First-principles data

According to optB88-vdW, AlO₃Sc (#155) (+2.4% uniaxial strain parallel to [0001]) has a calculated smallest direct gap of 4.485 eV.

According to LAK, HgPt₂Te₃ (#164) (remark: doubtful: it includes the strain energy of another functional's geometry) has a formation enthalpy of -0.35 eV per atom.

At the PBEsol level, As₃Nb₂P₅W₂ (#8) (-1% uniaxial strain parallel to [010]) (remark: doubtful: the average over energy may be far from the value at the Fermi level itself, and can even change the other way) shows a N(E) within ~0.4 eV of EF of 0.281 states/eV per atom.

According to PET-MAD-S 1.6 (machine-learned potential), AsMg₂RbS (#119) has a volume per atom of 30.4 Å³/atom.